## α-Al2O3 [R-3c], Rh-for-Al substitution (RhAl), charge +2, spin 1, about C1 symmetry, nucleus: Al with 6 O at 1.81 to 2.03 Å, 2.88 Å from the atom with the most spin
DD-PBE0 on HSE06 geometries results
remark: the isotropic part lacks core polarization
isotropic ²⁷Al hyperfine coupling a: 4.34 MHz
axial ²⁷Al hyperfine coupling b (A∥ = a + 2b): 1.09 MHz

## wurtzite AlN, B–Li defect pair (BAl–LiAl), charge 0, spin 1, about C1 symmetry, nucleus: Al with 4 N at 1.87 to 1.91 Å, 4.73 Å from the atom with the most spin
PBEsol on HSE06 geometries results
remark: the isotropic part lacks core polarization
isotropic ²⁷Al hyperfine coupling a: -9.15 MHz
axial ²⁷Al hyperfine coupling b (A∥ = a + 2b): 0.41 MHz